Computed values

formula	space group	functional	L*	a*	b* coordinate in CIELAB colour space	C*ab
tetragonal SrMg8Zn4	No. 139	r²SCAN	91	0.00	1	1
orthorhombic YCu2GaAl	No. 44	r²SCAN	73	11	4	12
tetragonal Ca2Ag3ZnGa4	No. 115	r²SCAN	87	-5	12	13
La3CuAu3	Imm2	r²SCAN	79	4	12	12
tetragonal HfTiRh	No. 123	r²SCAN	81	0.00	1	1
monoclinic TaW	No. 11	r²SCAN	79	1	3	3
tetragonal La5Ag4Zn	No. 123	r²SCAN	79	-4	5	6
NbFe4Si2	P42/mnm	r²SCAN	80	-2	3	4
tetragonal Sr2Ni3PdSn4	No. 115	r²SCAN	77	4	9	10
SrAu2Al	Pnma	r²SCAN	80	3	1	3
orthorhombic Zr2Pt3	No. 63	r²SCAN	70	0.00	-1	1
orthorhombic Cu3Ga	No. 44	r²SCAN	82	10	2	10
hexagonal La7Ni3	No. 186	r²SCAN	84	-2	5	6
Y7Rh2Se2	Imm2	r²SCAN	69	5	4	7
orthorhombic Sc2TaRh3	No. 65	r²SCAN	70	8	5	10
tetragonal La2Cu3Zn4Al	No. 115	r²SCAN	80	0.00	-2	2
cubic ZrB12	No. 225	r²SCAN	56	2	-12	12
orthorhombic Ba2NiIrIn4	No. 38	r²SCAN	74	7	0.00	7
cubic CuRh2O4	-	r2SCAN+U	57	4	-6	7
LaPt3Ga4	P4/mmm	r²SCAN	78	10	14	17
TiIrTe4	P2/m	r2SCAN+rVV10	71	3	1	3
NbZn	P4/mmm	r²SCAN	76	0.00	-5	5
MoPt2-type WPt2	-	r²SCAN	79	0.00	-3	3
SrPd3Ga5	Cmcm	r²SCAN	81	4	9	10
orthorhombic BaMg2Al	No. 63	r²SCAN	83	-2	-2	3
tetragonal LaTiPt2Zn	No. 119	r²SCAN	76	3	6	7
tetragonal Co2NiPtN	No. 123	r²SCAN	80	-2	10	10
monoclinic CaAsN	No. 11	r²SCAN	69	-5	8	9
tetragonal Sr2AgAu4Al3	No. 115	r²SCAN	88	0.00	4	4
tetragonal La2Pd4Zn3Al	No. 115	r²SCAN	81	-1	9	9
NbS	P-6m2	r²SCAN	69	-5	-9	10
monoclinic AuSb3S	No. 11	r2SCAN+rVV10	86	1	0.00	1